DFT results

G0W0@r²SCAN, before the exciton gives Na3AlAs2 (space group Ibam, orthorhombic) a computed G₀W₀ quasiparticle gap (excitonic effects neglected) of 2.09 eV.
G0W0 with spin-orbit coupling predicts that LuMg2TaN4 (space group P4_122, tetragonal) has a computed band gap of 1.66 eV.
r²SCAN predicts that Rb2B11C (space group P4mm, tetragonal) has a ΔHf of -0.06 eV per atom.
r²SCAN predicts that Os2CoGe (space group I4/mcm, tetragonal) has a largest local moment of 1.67 Bohr magnetons, a μ_0M_s of 0.00 T, a magnitude of the spin polarisation P at the Fermi energy of 0.0 % and a min(E_non-FM) − EFM of -15 meV per magnetic atom.
r²SCAN predicts that CaNi3In2 (space group P6/mmm) has a density ρ of 7.10 g/cm³, an energy above the lowest-energy combination of other phases of 59 meV/atom, a cohesive energy Ec of 3.71 eV per atom and a N(EF) of 0.45 per eV per atom.
r²SCAN predicts that YBiAl2O6 (space group Pmc2_1, orthorhombic) has a ΔHf of -2.94 eV per atom.
r²SCAN+rVV10 gives KBF2(OH)2 (space group Cc, monoclinic) a computed band gap of 6.52 eV.
r²SCAN predicts that NaBTeO5 (space group Cc, monoclinic) has a magnetization M of 0.00 μ_B/atom.
r²SCAN+U predicts that CdCoTc2O6 (space group R3, rhombohedral) has a mean atomic volume of 11.2 Å³/atom.
r²SCAN+rVV10 predicts that Hf6B3Te4 (space group R-3m, rhombohedral) has a ΔHf of -0.83 eV per atom.
r²SCAN+D4 gives GaRhI6 (space group Fdd2, orthorhombic) a magnetization M of 0.00 μ_B/atom.
r²SCAN gives Ca2Pt2Al (space group C2/c, monoclinic) a ΔHf of -1.09 eV per atom.